Calculated properties

| formula | space group | system | method | remark | result |
|---|---|---|---|---|---|
| MoPd8 | I4/mmm, no. 139 | -0.75% biaxial strain in the (001) plane | HSE06 | - | V/N 14.7 A^3/atom |
| ordered YAl0.5In0.5N2 | Cmmm, no. 65 | - | PET-OMAD-S (machine-learned potential) | - | wavenumber of the lowest-lying optical phonon at the Brillouin zone centre (negative if imaginary) -198.0 cm^-1 |
| MgPb3TeS2Se | P1, no. 1 | - | r²SCAN | - | theoretical minimum direct energy gap 1.455 eV |
| SrTiV2O8 | P-3m1, no. 164 | +1.2% biaxial strain in the (11-20) plane | GGA-PBEsol | - | V/N 14.7 A^3/atom |
| TiNi6Al | Pmm2 | on the lattice of TiCu6Al | GGA-PBEsol | - | reflectance at 589 nm 63.12 %; refractive index at 589 nm 3.192; absorption index k at 589 nm 4.129; refractive index at 193 nm 1.157; absorption index k at 193 nm 2.030 |
| Sc4RuCo2Zn | R-3m | - | GGA-PBEsol | - | average DOS within approximately ±0.2 eV of the Fermi level 0.589 states/eV per atom; Hill shear modulus 50.44 GPa; polycrystalline Young's modulus (Hill) 133.0 GPa; C11 188.6 GPa; C12 93.70 GPa; C13 83.80 GPa |
| ordered In0.5Ga0.25Al0.25Sb | R3m, no. 160 | - | LAK | doubtful: the gap is so narrow that the bands may be inverted | conduction-band effective mass 0.04 m0 |
| MgCuGaTe3 | Cm, no. 8 | - | HSE06 | - | V/N 29.7 A^3/atom |
| LaIrCu | Imma, no. 74 | - | MS-PBEl | - | theoretical band-gap energy 0.00 eV |
| Rh2GeAs | Pmc21, no. 26 | - | GGA-PBEsol | - | V/N 15.1 A^3/atom |
| Sc2Co2Al | Immm, no. 71 | - | vdW-DF-cx | - | formation energy from the elements -0.49 eV/atom |
| BaScCuSe3 | Cmcm | +3% uniaxial strain along [100] | r²SCAN | - | lattice constant a 4.187 Å; b 13.76 Å; unit-cell edge length c 10.22 Å; density 5.442 g/cm3; avg. NN distance rNN 2.621 Å; shortest bond length from Sc to its first coordination sphere 2.711 Å |